DFT results

We ran DFT (r2SCAN) on CsScTe2 [#194] and found that its density is 4.953 g/cm³, its mean distance to the nearest neighbour is 3.179 Å, its lattice constant a is 4.356 Å, its lattice constant c is 17.67 Å and its mean distance from the Sc site to its 6 nearest neighbours is 2.979 Å.